Computed values

formula, space group, case, functional, remark, result
FeNi2InC, "P4/mmm, tetragonal", -, HSE06, not the ground state, N(E) within ~0.4 eV of EF 0.284 states/eV per atom; electron spin polarization in an energy window around EF 10.95 %; maximum spin magnetic moment on a single atom 2.644 Bohr magnetons
Au9Sn, C2/m, "(100) surface, 4.7 Å film", PBEsol, -, mean nearest-neighbour distance 2.755 Å; film thickness (nucleus to nucleus) 2.932 Å; shortest nearest-neighbor distance 2.725 Å
TiCo6Al5, "Cmmm, orthorhombic", "(010)-oriented surface, 6.0 Å thick film", HSE06, -, N(E) within ~0.2 eV of EF 0.405 states/eV per atom
Sc2Pt5Zn, -, "(100)-cut slab, about 8 Å thick, orientation given in the ordered crystal's axes, with rhodium in place of the outermost platinum", HSE06, -, calculated band-gap energy 0.0 eV